DFT results

When BTaC2 in P3m1 is calculated with PBEsol, the density of states within about 0.2 eV of the Fermi energy is 0.427 states/eV per atom.
We ran HSE06@PBE on Ba4GaTaO8 in C2/m (+2.4% [100] uniaxial strain) and found that its calculated band-gap energy is 4.97 eV.